{"compound": "wurtzite ZnO", "space_group": "P63mc", "system": "K on Zn's site, charge -1, no free-carrier scattering, averaged over directions", "method": "HSE06 (partly with r²SCAN force constants) + T-matrix and Boltzmann transport", "remark": "the same calculation in r2SCAN missed its lab check on dopants that give free carriers; the defect's scattering is probably a little low", "threshold defect concentration (lowering the lattice thermal conductivity at 300 K by 10%) [cm⁻³]": 1.3e+19, "threshold defect concentration (lowering the lattice thermal conductivity at 300 K by 50%) [cm⁻³]": 2.3e+20}
{"compound": "4H-SiC", "space_group": "No. 186", "system": "Nb replacing Si, orientation-averaged, quasicubic silicon position in the 4H lattice, uncharged, 1 unpaired e⁻", "method": "HSE06 (partly with r²SCAN force constants) + T-matrix and Boltzmann transport", "remark": "the same calculation in r2SCAN missed its lab check; leaves out scattering by the defect's spin or reorientation; rough, as its electronic state depends on the k-points; the force constants are rough", "threshold defect concentration (lowering the lattice thermal conductivity at 300 K by 10%) [cm⁻³]": 1.1e+18, "threshold defect concentration (lowering the lattice thermal conductivity at 300 K by 50%) [cm⁻³]": 2.3e+19}
{"compound": "ZnInGaO4", "space_group": "No. 160", "system": "Fe replacing In, ordered structure, charge state +1, 4 unpaired electrons, phonon-carrier scattering neglected, directionally averaged", "method": "r²SCAN + T-matrix and Boltzmann transport", "remark": "this method missed its lab check on dopants that give free carriers; the defect's scattering is probably a little low; leaves out scattering by the defect's spin or reorientation; the change in the bonds probably reaches beyond the atoms calculated; the real, disordered material conducts heat much less well", "threshold defect concentration (lowering the lattice thermal conductivity at 300 K by 10%) [cm⁻³]": 4.9e+19, "threshold defect concentration (lowering the lattice thermal conductivity at 300 K by 50%) [cm⁻³]": 8.9e+20}
{"compound": "hexagonal GaN", "system": "B replacing N, -1 charge state with 1 unpaired spin, without phonon-carrier scattering, isotropic average", "method": "PBEsol (partly with r²SCAN force constants) + T-matrix and Boltzmann transport", "remark": "the same calculation in r2SCAN missed its lab check on dopants that give free carriers; the defect's scattering is probably a little low; leaves out scattering by the defect's spin or reorientation; the change in the bonds probably reaches beyond the atoms calculated; from a small supercell, whose images affect the defect strongly", "threshold defect concentration (lowering the lattice thermal conductivity at 300 K by 10%) [cm⁻³]": 5.9e+18, "threshold defect concentration (lowering the lattice thermal conductivity at 300 K by 50%) [cm⁻³]": 7.2e+19}